DFT-r2SCAN run on HfRuNi4 (space group F-43m) (remark: doubtful: it includes the strain energy of another functional's geometry) finished: enthalpy of formation = -0.3 eV/atom
DFT-PBEsol run on ZnFe₈Nb₃ (space group P3m1) (remark: not the ground state) finished: N(E) within ~0.4 eV of EF = 1.166 states/eV per atom, DOS spin polarization near EF = -3.34 %, largest single-site spin moment (m_max) = 1.187 Bohr magnetons